Ni2Ag2Cu3Al3 (Cm), at 12 GPa; LDA; density of states within about 0.2 eV of the Fermi level 0.365 states/eV per atom
TiMo5 (P-3m1); r2SCAN; density 9.371 g/cm³; mean distance to the nearest neighbour 2.710 Å; lattice constant a 4.456 Å; lattice constant c 5.436 Å; mean distance from the Ti site to its 8 nearest neighbours 2.728 Å